Computed values

## low-density a-InGaZnO$_4$ (ρ = 5.53 g/cm³), O atom (bonded to 1 In, 1 Ga and 1 Zn; to 1 In, 1 Ga and 2 Zn without the defect; 1.64 Å from the defect) at interstitial H (charge +1; as a hydroxyl; nearest metals Zn at 2.4 Å, Zn at 2.5 Å, Zn at 2.7 Å, In at 3.1 Å and Ga at 3.4 Å)
HSE06 on r2SCAN geometries results
remark: such values missed their lab check; a learned potential made the glass; includes a lasting rearrangement of the glass; the sign means little, as η is near 1
C_Q(¹⁷O): -3.09 MHz